Simulation summary

OH-terminated m-HfO$_2$($\bar{1}$11) (terminal OH: 2.3 nm⁻², bridging OH: 2.3 nm⁻²), Hf atom (in C5H5Hf; bonded to 5 C, and to 3 O of the surface) of the adsorbed product of the step O-H* + (O)2Hf(C5H5)(NMe2)* → (O)3Hf(C5H5)* + HNMe2 (earlier: HfCp(NMe2)3 binds at O-H and loses NMe2 as HNMe2, then the grafted group loses NMe2 as HNMe2 to another O-H), surface coverage 0.76 nm⁻² by PBEsol ΔSCF on r2SCAN+rVV10 geometries (remark: its lab check passed, but had no case like this; its calibration, in a metal, may not carry over; the product may have lower forms; less sure for a transition metal in a compound) -> core-level Hf 4f7/2 binding energy (from the vacuum level of the adsorbate-free surface, calibrated to one measured line) 20.94 eV
CH$_3$-functionalized a-SiO$_2$ with 4.1 Si-CH$_3$ sites per nm², Hf atom (in HfI3; bonded to 3 I, and to O of the surface) of reacted HfI4 (split into HfI3 (on O) and I (on Si)), surface coverage 0.69 nm⁻² by PBEsol ΔSCF on r2SCAN+rVV10 geometries (remark: its lab check passed, but had no case like this; one small patch, and a learned potential made the glass; its calibration, in a metal, may not carry over; other products may be lower; less sure for a transition metal in a compound) -> core-level Hf 4f7/2 binding energy (from the vacuum level of the adsorbate-free surface, calibrated to one measured line) 21.75 eV